Simulation summary

amorphous In-Ga oxide (In:Ga = 1:5), Ga atom (bonded to 5 O; 3.87 Å from the defect) at interstitial H (charge -1; as a hydroxyl; nearest metals Ga at 2.4 Å, Ga at 2.7 Å, In at 2.7 Å, Ga at 2.8 Å and In at 3.2 Å); HSE06 on r2SCAN geometries (remark: such values missed their lab check; a learned potential made the glass; it may ionize in a larger cell; metals trap two of the electrons, and in HSE06 such forms are almost never as stable as charge +1; the sign means little, as η is near 1); ⁷¹Ga C_Q: 10.8 MHz
amorphous form of Ga2O3, Ga atom (with a share of the trapped electrons; neighbours O at 1.91, 1.93 and 2.02 Å; nearest metal Ga at 2.40 Å; 1.63 Å from the defect) at an O vacancy holding one H (charge -1; as H on metal; the missing O was bonded to 3 Ga; nearest metals Ga at 1.6 Å, Ga at 1.9 Å, Ga at 2.1 Å, Ga at 3.2 Å and Ga at 3.4 Å); LAK on r2SCAN geometries (remark: such values missed their lab check; a learned potential made the glass; metals trap two of the electrons; the sign means little, as η is near 1); ⁷¹Ga C_Q: -33.6 MHz; EFG tensor asymmetry: 0.87
amorphous Ga-Zn oxide (Ga:Zn = 2:1), Ga atom (with a share of the trapped electrons; neighbours O at 1.87, 1.90 and 1.93 Å; nearest metal Ga at 2.46 Å; 3.48 Å from the defect) at an O vacancy holding one H (charge -1; as H on metal; the missing O was bonded to 2 Ga and 1 Zn; nearest metals Ga at 1.6 Å, Zn at 1.8 Å, Ga at 3.1 Å, Zn at 3.4 Å and Ga at 3.5 Å); LAK on r2SCAN geometries (remark: such values missed their lab check; a learned potential made the glass; metals trap two of the electrons); ⁷¹Ga C_Q: -26.0 MHz; EFG tensor asymmetry: 0.72